{"formula": "hexagonal pentatitanium trisilicide", "case": "substitutional Bi impurity at the Ti site (Bi_Ti) (8-fold site), substitution level 1/30", "xc": "DFT (r2SCAN)", "unit cell dimension a [Å]": 7.487, "lattice constant c [Å]": 5.143, "average distance from the dopant site to its 8 nearest neighbors [Å]": 2.751, "lattice volume change on a per-atom basis [%]": 1.751}
{"formula": "La3Pt2", "sg": "R-3", "xc": "DFT (r2SCAN)", "unit cell dimension a [Å]": 9.133, "lattice constant c [Å]": 17.42}